When the gas-phase protolysis CoCp(CO)2 + CH3OH → Co(CH3O)(CO)2 + CpH is calculated with ωB97X-D3(BJ), the distance between the Co and C atoms of the reacting bond in the first reactant is 2.06 Å, the Co-C Mayer BO (reacting bond, reactant 1) is 2.08, the Hirshfeld stockholder charge of the first reactant's cobalt atom is 0.00 e, the separation between the H and O atoms of the second reactant's reacting bond is 0.96 Å and the H-O Mayer BO (reacting bond, reactant 2) is 0.98.
We ran ωB97X-D3(BJ) on the transition state for the gas-phase ligand-exchange reaction Co(CH$_2$CHCH$_2$)(CO)$_3$ + SiH$_2$Cl$_2$ → CoCl(CO)$_3$ + SiH$_2$ClCH$_2$CHCH$_2$ (reaction path with 2S+1 = 1) and found that its breaking cobalt–carbon bond distance is 2.23 Å, its order of the breaking cobalt-carbon bond from Mayer analysis is 0.82, its breaking silicon–chlorine bond distance is 2.37 Å, its order of the breaking silicon-chlorine bond from Mayer analysis is 0.66, its distance between the Co and Cl atoms of the bond being made is 3.02 Å and its forming-bond Co-Cl Mayer BO is 0.21.
When Co(CH$_2$CHCH$_2$)(CO)$_3$ + HCOOH → Co(HCOO)(CO)$_3$ + CH$_3$CHCH$_2$ (gas-phase protonolysis) is calculated with ωB97X-D3(BJ), the distance between the Co and C atoms of the reacting bond in the first reactant is 1.99 Å, the Co-C Mayer BO (reacting bond, reactant 1) is 1.93, the Hirshfeld stockholder charge of the first reactant's cobalt atom is -0.02 e, the separation between the H and O atoms of the second reactant's reacting bond is 0.97 Å and the H-O Mayer BO (reacting bond, reactant 2) is 0.95.
When the pre-reaction complex of the gas-phase ligand exchange Co(CH$_2$CHCH$_2$)(CO)$_3$ + Al(CH$_3$)$_2$Cl → CoCl(CO)$_3$ + Al(CH$_2$CHCH$_2$)(CH$_3$)$_2$ (spin singlet) is calculated with ωB97X-D3(BJ), the interatomic distance R(Co-C) for the bond cleaved during the reaction is 2.02 Å, the Mayer bond order of the reaction's scissile Co–C bond is 1.94, the interatomic distance R(Al-Cl) for the bond cleaved during the reaction is 2.16 Å, the Mayer bond order of the reaction's scissile Al–Cl bond is 1.01, the separation of the cobalt and chlorine atoms between which the reaction forms a bond is 3.80 Å and the Co–Cl Mayer BO (bond made in the reaction) is 0.00.
We ran ωB97X-V on an intermediate of the gas-phase ligand exchange Co(CH2CHCH2)(CO)3 + AlH3 → CoH(CO)3 + AlH2(CH2CHCH2) (singlet, with both the old and the new bonds, off the path) and found that its interatomic distance R(Co-C) for the bond cleaved during the reaction is 2.05 Å, its Mayer bond order of the reaction's scissile Co–C bond is 0.89, its interatomic distance R(Al-H) for the bond cleaved during the reaction is 1.85 Å, its Mayer bond order of the reaction's scissile Al–H bond is 0.38, its separation of the cobalt and hydrogen atoms between which the reaction forms a bond is 1.53 Å and its Co–H Mayer BO (bond made in the reaction) is 0.51.
When the transition state of the gas-phase ligand exchange CoCp2 + AlCl3 → CoCpCl + AlCpCl2 (doublet path, step 2 of 2) is calculated with ωB97X-D3(BJ) (remark: spin-contaminated), the interatomic distance R(Co-C) for the bond cleaved during the reaction is 2.44 Å, the Mayer bond order of the reaction's scissile Co–C bond is 0.42, the interatomic distance R(Al-Cl) for the bond cleaved during the reaction is 2.21 Å, the Mayer bond order of the reaction's scissile Al–Cl bond is 0.78, the separation of the cobalt and chlorine atoms between which the reaction forms a bond is 2.36 Å and the Co–Cl Mayer BO (bond made in the reaction) is 0.50.
We ran ωB97X-D3(BJ) on the gas-phase reaction CoCp(CO)2 + Si(NH2)4 → Co(NH2)(CO)2 + Si(NH2)3(cyclo[CHCHCHCHCH]) (second reactant: a molecular model of an amino group; surface modeled: silicon nitride) and found that its distance between the Co and C atoms of the reacting bond in the first reactant is 2.06 Å, its Co-C Mayer BO (reacting bond, reactant 1) is 2.08, its Hirshfeld stockholder charge of the first reactant's cobalt atom is 0.00 e, its separation between the Si and N atoms of the second reactant's reacting bond is 1.72 Å, its Si-N Mayer BO (reacting bond, reactant 2) is 1.18 and its Hirshfeld charge on Si in the second reactant is 0.46 e.
When the transition state of the gas-phase reaction CoCp(CO)2 + Si(NH2)4 → Co(NH2)(CO)2 + Si(NH2)3(cyclo[CHCHCHCHCH]) (triplet path; second reactant: a molecular model of an amino group; surface modeled: silicon nitride) is calculated with ωB97X-D3(BJ) (remark: another of the model's groups binds in the highest saddle, which may lie too low), the breaking cobalt–carbon bond distance is 3.01 Å, the order of the breaking cobalt-carbon bond from Mayer analysis is 0.06, the breaking silicon–nitrogen bond distance is 1.80 Å, the order of the breaking silicon-nitrogen bond from Mayer analysis is 0.91, the distance between the Co and N atoms of the bond being made is 2.08 Å and the forming-bond Co-N Mayer BO is 0.46.